Computed values

Within PBE0-D3(BJ)//ωB97X-D3(BJ), gaseous WO2Et2 (name: diethyldioxotungsten) (remark: not checked against measurements) is found to have a vertical ionization potential of 9.89 eV, an adiabatic ionization energy (AIE) including structural rearrangement of the cation of 9.30 eV, an EA (vertical) of 0.62 eV, an EA (adiabatic) of 1.17 eV and a vertical photodetachment energy of the anion of 1.87 eV. amorphous InGaZnO₄ (quenching rate = 3 K/ps) with one O atom replaced by Cl (charge +1, as a chloride ion, with Cl bonded to Ga at 2.30 Å, In at 2.49 Å, In at 2.63 Å) was studied in r2SCAN (remark: a learned potential made the glass), where its highest harmonic LVM wavenumber of the defect in a rigid host equals 292 1/cm and its QTAIM charge of that Cl atom equals -0.61 e.